crystal & symmetry & method & remark & result \\
\hline
tetragonal AcTeBr & P4/nmm & r2SCAN+D4 & - & reaction energy for loss of bromine as a solid 2.89 eV per atom; first-step mass loss due to Br release 18.4 % \\
monoclinic Y$_3$SnBr$_5$ & C2/m & r2SCAN+rVV10 & the crystal is unstable & reaction energy for loss of bromine as a solid 1.60 eV per atom \\